Simulation summary

tantalum pentoxide [Pbam]
functional: DFT (r2SCAN)
pressure coefficient of the band gap dE_g/dP: 84.9 meV/GPa
calculated change in band gap per unit volumetric strain: -1.84 eV
calculated direct band gap deformation potential ∂E<sub>g</sub>,dir/∂ln V: -1.84 eV
incompressibility K: 21.7 GPa

Ba3NbF10 [Cmcm]
functional: DFT (r2SCAN)
pressure coefficient of the band gap dE_g/dP: 17.1 meV/GPa
calculated change in band gap per unit volumetric strain: -1.15 eV
calculated direct band gap deformation potential ∂E<sub>g</sub>,dir/∂ln V: -1.14 eV
log-log slope of magnetic moment versus volume: 0.04
incompressibility K: 67.4 GPa

KCuO [I4/mmm]
functional: DFT (r2SCAN)
pressure coefficient of the band gap dE_g/dP: 39.3 meV/GPa
calculated change in band gap per unit volumetric strain: -1.39 eV
calculated direct band gap deformation potential ∂E<sub>g</sub>,dir/∂ln V: -1.60 eV
incompressibility K: 35.4 GPa

Sn<sub>5</sub>O<sub>2</sub>(PO<sub>4</sub>)<sub>2</sub> [P-1]
functional: DFT (r2SCAN)
pressure coefficient of the band gap dE_g/dP: -153 meV/GPa
calculated change in band gap per unit volumetric strain: 2.61 eV
calculated direct band gap deformation potential ∂E<sub>g</sub>,dir/∂ln V: 2.61 eV
incompressibility K: 17.0 GPa

Zn<sub>2</sub>Fe<sub>2</sub>OTe<sub>3</sub> [P-4m2]
functional: DFT (r2SCAN)
pressure coefficient of the band gap dE_g/dP: -23.7 meV/GPa
calculated change in band gap per unit volumetric strain: 1.40 eV
calculated direct band gap deformation potential ∂E<sub>g</sub>,dir/∂ln V: 1.77 eV
log-log slope of magnetic moment versus volume: 0.40
incompressibility K: 59.1 GPa

α-cesium perrhenate
functional: DFT (r2SCAN)
pressure coefficient of the band gap dE_g/dP: -18.5 meV/GPa
calculated change in band gap per unit volumetric strain: 0.34 eV
calculated direct band gap deformation potential ∂E<sub>g</sub>,dir/∂ln V: 0.34 eV
incompressibility K: 18.3 GPa

Ag<sub>2</sub>MnTeO<sub>6</sub> [R3]
functional: r²SCAN+U
pressure coefficient of the band gap dE_g/dP: -3.7 meV/GPa
calculated change in band gap per unit volumetric strain: 0.42 eV
calculated direct band gap deformation potential ∂E<sub>g</sub>,dir/∂ln V: 0.60 eV
log-log slope of magnetic moment versus volume: 0.29
incompressibility K: 112 GPa

AgP<sub>15</sub> [P-1]
functional: r²SCAN+rVV10
pressure coefficient of the band gap dE_g/dP: -184 meV/GPa
calculated change in band gap per unit volumetric strain: 4.11 eV
calculated direct band gap deformation potential ∂E<sub>g</sub>,dir/∂ln V: 3.42 eV
incompressibility K: 22.3 GPa

Al<sub>3</sub>O<sub>3</sub>N [R-3m]
functional: DFT (r2SCAN)
pressure coefficient of the band gap dE_g/dP: 37.5 meV/GPa
calculated change in band gap per unit volumetric strain: -8.78 eV
calculated direct band gap deformation potential ∂E<sub>g</sub>,dir/∂ln V: -8.78 eV
incompressibility K: 234 GPa

BiSnSbO<sub>6</sub> [P-31c]
functional: DFT (r2SCAN)
pressure coefficient of the band gap dE_g/dP: 12.3 meV/GPa
calculated change in band gap per unit volumetric strain: -1.70 eV
calculated direct band gap deformation potential ∂E<sub>g</sub>,dir/∂ln V: -1.48 eV
incompressibility K: 138 GPa

LiRhGeO<sub>4</sub> [Imma]
functional: DFT (r2SCAN)
pressure coefficient of the band gap dE_g/dP: 8.5 meV/GPa
calculated change in band gap per unit volumetric strain: -1.25 eV
calculated direct band gap deformation potential ∂E<sub>g</sub>,dir/∂ln V: -0.75 eV
incompressibility K: 147 GPa

Rb<sub>3</sub>ScCl<sub>6</sub> [Fm-3m]
functional: r²SCAN+rVV10
pressure coefficient of the band gap dE_g/dP: 54.4 meV/GPa
calculated change in band gap per unit volumetric strain: -1.14 eV
calculated direct band gap deformation potential ∂E<sub>g</sub>,dir/∂ln V: -1.16 eV
incompressibility K: 21.0 GPa